Task: estimate the RPBE ΔSCF on r2SCAN+rVV10 geometries result for a Cl atom (bonded to 2 Cu of the surface) of the adsorbed product of the step MoCl5 → MoCl4* + Cl* on pristine Cu(110) (at a coverage of 0.93/nm²) (remark: not checked against measurements; the product may have lower forms).
Answer: BE(Cl 2p3/2) + Φ(adsorbate-free surface) − BE(Cl 2p3/2, Cl bonded to H in HCl gas) -5.04 eV

Task: estimate the ωB97X-D3(BJ) result for gaseous Ni(C2H5)I(PF3)3.
Answer: dipole moment μ 3.21 D

Task: estimate the r2SCAN on HSE06 geometries result for Ga incorporated on the Si sublattice complexed with a H interstitial in zinc-blende SiGe (an ordered alloy, charge -1, spin 1/2, about Cs symmetry, nucleus: Si with 4 Ge at 2.39 to 2.40 Å, 8.23 Å from the atom with the most spin, mean of 2 alike) (remark: this charge is never the stable one; probably depends on the cell's size).
Answer: integrated spin magnetization in the atom's Voronoi volume 0.017 electrons

Task: estimate the HSE06 hybrid DFT result for Ag on Si's site in 3C-SiC [F-43m] (3C polytype, charge -2, spin 1/2, about C3v symmetry, nucleus: C with 4 Si at 1.87 to 1.90 Å, 6.4 Å from the atom with the most spin, mean of 3 alike).
Answer: ¹³C isotropic hyperfine parameter a_iso 8.62 MHz, axial component b of the carbon-13 hyperfine tensor (A∥ = a + 2b) 1.31 MHz, integrated spin magnetization in the atom's Voronoi volume 0.012 electrons, net s-electron spin within the atom's projector augmented-wave sphere 0.001 electrons and site-projected net spin of p character (PAW sphere) 0.007 electrons